Simulation summary

Sr3GeO [Pnma] (-1.2% [010] uniaxial strain) was studied in GGA-PBEsol, where its computed minimum vertical band gap equals 0.275 eV. half-Heusler ScAuSn [F-43m] was studied in HSEsol, where its computed minimum vertical band gap equals 1.720 eV. n = 2 Ruddlesden–Popper Ba3Hf2S7 was studied in HSE, where its computed minimum vertical band gap equals 1.807 eV. silver carbonate [P21/m] was studied in LAK, where its computed minimum vertical band gap equals 1.656 eV. SrTa2Sb2O11 [Cm] was studied in HSE, where its computed minimum vertical band gap equals 3.831 eV. C28H20N2O2S2 [P21/c] (at 2 GPa) was studied in PBEsol+D3(BJ), where its computed minimum vertical band gap equals 1.242 eV. Within r²SCAN+D4, BaLaNSe [Pca21] is found to have a computed minimum vertical band gap of 1.537 eV. In2Ge2O7 [Fd-3m] (-1.5% biaxial strain in the (111) plane) was studied in HSE, where its computed minimum vertical band gap equals 3.336 eV, its E_strain equals 4.968 meV atom⁻¹ and its mean in-plane normal stress in the tension-positive convention equals -4.933 GPa. As measured, unstrained In2Ge2O7 (C2/m) has a band gap of 4.43 eV.